HgV in P2_1/m by SCAN+rVV10 → density of states within about 0.2 eV of the Fermi level 0.746 states/eV per atom, mean Fermi velocity 3.812 10⁵ m/s
InZnEu in Imm2, -0.8% (001) biaxial strain by hybrid DFT (HSE06) → density of states within about 0.2 eV of the Fermi level 0.293 states/eV per atom, spin polarisation near the Fermi level 28.42 %, largest spin moment on one atom 7.037 μB, energy relative to the unstrained cell 0.884 meV/atom, mean in-plane stress, positive in tension -0.700 GPa